{"formula": "Fe6CoRh", "sg": "#65", "xc": "r²SCAN", "reflectance dip wavelength [nm]": 420, "dip reflectivity R_dip [%]": 52}
{"formula": "Dy", "sg": "#229", "xc": "r²SCAN", "reflectance dip wavelength [nm]": 690, "dip reflectivity R_dip [%]": 44}
{"formula": "ZrPdPtIn", "sg": "F-43m", "xc": "r²SCAN", "reflectance dip wavelength [nm]": 440, "dip reflectivity R_dip [%]": 33}
{"formula": "MoGa2", "sg": "#63", "xc": "r²SCAN", "reflectance dip wavelength [nm]": 690, "dip reflectivity R_dip [%]": 42}